LaO6PtTa (space group P312) by HSE06 -> calculated band-gap energy 3.90 eV
CeHf7O16 (space group P1) by r2SCAN -> calculated band-gap energy 2.28 eV
Fe2O4Sr (space group P21) by HSE06 -> calculated band-gap energy 4.60 eV
Al2Mg3N4 (space group P-3m1) by GW (G0W0@r2SCAN) -> calculated band-gap energy 3.61 eV
BeGaBO4 (space group I-4) by HSE06 -> calculated band-gap energy 6.42 eV
GeSnTe2 (space group R3m) by HSE06 with spin-orbit coupling -> calculated band-gap energy 0.39 eV
CdMg2Se4Zn (space group I-42m) by HSE06 -> calculated band-gap energy 2.72 eV
LiO2Sc (space group I41/amd) by DD-r2SCANH -> calculated band-gap energy 6.95 eV
Be3Mo2N4 (space group P-6m2) by r2SCAN -> calculated band-gap energy 0.00 eV
Al5Mn4Si3 (space group P4mm) by HSE06 -> calculated band-gap energy 0.00 eV
CHgN2 (space group P21/c) by HSE06 -> calculated band-gap energy 3.25 eV
BaSrO2 (space group R-3m) by HSE06 -> calculated band-gap energy 4.01 eV
Ga2O5Sr2 (space group Pbca) by G0W0 with spin-orbit coupling -> calculated band-gap energy 5.70 eV
Li3Ba2AgTe4 (space group Pmc21) by r2SCAN -> calculated band-gap energy 1.88 eV
OSi3Y (space group P-3m1) by r2SCAN -> calculated band-gap energy 0.88 eV
CsMg5ZnAl5Te14 (space group P1) by r2SCAN -> calculated band-gap energy 2.68 eV